Simulation summary

Within HSE06 ΔSCF on r2SCAN+rVV10 geometries, a surface Al atom (bonded to 4 O, and to C of the adsorbate; 1.7 Å below the adsorbate-free surface's top heavy atom) beside intact adsorbed 1,3-dimethylimidazol-2-ylidene on a-Al2O3 with OH coverage of 7.2 nm⁻² (adsorbed at an areal density of 0.90/nm²) (remark: one small patch, and a learned potential made the glass; the surface is metastable, as it has a lower form; its calibration, in a metal, may not carry over) is found to have an Al 2p3/2 core-electron binding energy (CEBE) from the adsorbate-free substrate's vacuum level on a scale anchored to one measured line of 79.57 eV.